DFT results

Crystal	Symmetry	Case	Theory	Remark	Result
SnGeSSe	Pm	sheet, 4 layers	LDA	-	hole mass (harmonic mean over directions) 0.443 m_e
Cs3P2Br4Cl5	P1, no. 1	-	GGA-PBEsol	-	hole mass (harmonic mean over directions) 0.981 m_e; energy of mixing from Cs3P2Cl9 and Cs3P2Br9 in the P-3m1 structure 4.562 meV/atom
beta-V2O5	P21/m, no. 11	sheet, 1L	rev-vdW-DF2	doubtful	hole mass (harmonic mean over directions) 4.401 m_e
TiSnGe4O12	C2, no. 5	-	GGA-PBEsol	-	hole mass (harmonic mean over directions) 2.456 m_e; highest zone-centre vibration of the computed cell 936.8 cm⁻¹; energy of mixing from TiGe2O6 and SnGe2O6 in the C2/c structure -1.737 meV/atom
ordered InSe0.5S0.5	R3m, no. 160	sheet, 3-layer	LDA	doubtful	hole mass (harmonic mean over directions) 1.861 m_e
ordered FeTe0.5S1.5	Pm, no. 6	-	r²SCAN	-	hole mass (harmonic mean over directions) 0.659 m_e
rock-salt MgSe	Fm-3m, no. 225	-	GGA-PBEsol	-	hole mass (harmonic mean over directions) 0.341 m_e; shear modulus (Hill average) 44.58 GPa; Young's modulus (Hill average) 109.0 GPa; elastic constant C11 127.9 GPa; elastic constant C12 34.36 GPa; elastic constant C44 43.18 GPa
HfZrS3Se	Cm, no. 8	-	LDA	-	hole mass (harmonic mean over directions) 0.537 m_e
Sr2Ca2SnGe	Pmn21, no. 31	-	GGA-PBEsol	-	hole mass (harmonic mean over directions) 0.356 m_e; energy of mixing from SrCaSn and SrCaGe in the Pnma structure 8.076 meV/atom
LaOI	P4/nmm, no. 129	sheet, 1L	PBE+D3(BJ)	doubtful	hole mass (harmonic mean over directions) 0.587 m_e
Mg2GeSiN4	P21, no. 4	-	GGA-PBEsol	-	hole mass (harmonic mean over directions) 1.600 m_e; shear modulus (Hill average) 93.14 GPa; Young's modulus (Hill average) 235.4 GPa; Poisson's ratio (Hill average) 0.264; longitudinal speed of sound in a polycrystal 8.733 km/s; transverse speed of sound in a polycrystal 4.948 km/s
MoTe4Br	P-1	sheet, 1 layer	rVV10	doubtful	hole mass (harmonic mean over directions) 0.912 m_e
ZnSnO3	C2/m, no. 12	-	GGA-PBEsol	doubtful	hole mass (harmonic mean over directions) 2.774 m_e
Cs2Y2Cd2Te5Se	Amm2, no. 38	-	GGA-PBE	-	hole mass (harmonic mean over directions) 0.396 m_e; energy of mixing from CsYCdSe3 and CsYCdTe3 in the Cmcm structure 2.280 meV/atom
β-GaS	P63/mmc, no. 194	sheet, 1L	GLLB-SC	-	hole mass (harmonic mean over directions) 4.091 m_e
ordered Ga0.8Al0.2Sb	Imm2, no. 44	-	r²SCAN	-	hole mass (harmonic mean over directions) 0.088 m_e
Sc4Sb3AsSe8Te4	R3m, no. 160	-	GLLB-SC	-	hole mass (harmonic mean over directions) 0.290 m_e
ordered YbSe0.25S0.75	Pm-3m, no. 221	-	r2SCAN+rVV10	-	hole mass (harmonic mean over directions) 0.396 m_e
Cu2GaBSe4	I-4, no. 82	-	GGA-PBEsol	-	hole mass (harmonic mean over directions) 0.338 m_e; shear modulus (Hill average) 37.88 GPa; Young's modulus (Hill average) 98.83 GPa; elastic constant C11 117.8 GPa; elastic constant C12 66.06 GPa
HfZr2TiSO7	C2, no. 5	-	WC	doubtful	hole mass (harmonic mean over directions) 1.270 m_e
ordered Sb2S1.5Se1.5	P2/m, no. 10	sheet, 1L	PBE+D3	-	hole mass (harmonic mean over directions) 0.468 m_e
CdInAlO4	R3m	-	TPSS	-	hole mass (harmonic mean over directions) 2.815 m_e
ordered Ge1.5Sn1.5N4	P-6, no. 174	-	LDA	doubtful	hole mass (harmonic mean over directions) 2.901 m_e
ZnSiO3	R3c	-	r²SCAN	-	hole mass (harmonic mean over directions) 1.984 m_e
Hf4ZrSe10	C2/m	-	vdW-DF-C09	-	hole mass (harmonic mean over directions) 0.291 m_e
HfZr2TiO8	Amm2	-	r²SCAN	doubtful	hole mass (harmonic mean over directions) 1.740 m_e
CdZnAlGa3O8	Cm	-	GGA-PBE	doubtful	hole mass (harmonic mean over directions) 1.643 m_e
HfZrTiSiO8	I-4m2	-	GGA-PBEsol	-	hole mass (harmonic mean over directions) 4.885 m_e
K6Cl5Br	P2/m	-	GGA-PBE	doubtful	hole mass (harmonic mean over directions) 2.505 m_e
ScAlSi2O7	C2	-	GGA-PBEsol	doubtful	hole mass (harmonic mean over directions) 2.759 m_e
BiSbSTe2	R3m, no. 160	-	LDA	-	hole mass (harmonic mean over directions) 0.165 m_e
CdHgBr4	C2/m	sheet, 2 layers	PBEsol+D3(BJ)	doubtful	hole mass (harmonic mean over directions) 0.908 m_e